Calculated properties

## a free-standing (110) film of 8 cation layers cut from monoclinic (P21/c) HfO2, with 3 HF taken up on each face per 38 Å² cell
r²SCAN+rVV10 results
remark: the same calculation in HSE06 missed its lab check; sensitive to the arrangement of H; the k-mesh can miss a band edge
depth of the bulk valence band maximum below the average of the two surface vacuum levels: 8.02 eV